When Se substituting for C in Ti3ZnCN [P-3m1] (1 in 8) is calculated with r²SCAN, the density of states within about 0.4 eV of the Fermi energy is 0.429 states/eV per atom.